Computed values

[r2SCAN] Ti5Ge3 [P63/mcm, no. 193]: length of lattice vector a = 7.550 Å, length of lattice vector c = 5.194 Å [experimental value: a = 7.552, c = 5.234 Å (Mn5Si3 type (D8_8), X-ray diffraction)]
[rev-vdW-DF2] red bronze KMo3O9 [C2/m, no. 12]: length of lattice vector a = 14.422 Å, lattice constant b = 7.701 Å, length of lattice vector c = 6.400 Å, β = 92.52 degrees
[HSEsol] platinum (Pt): length of lattice vector a = 3.904 Å [experimental value: a = 3.912 Å (fcc (A1))]
[MS2] siderite (FeCO3) [R-3c]: length of lattice vector a = 4.515 Å, length of lattice vector c = 14.126 Å [experimental value: a = 4.689, c = 15.373 Å (siderite, calcite type)]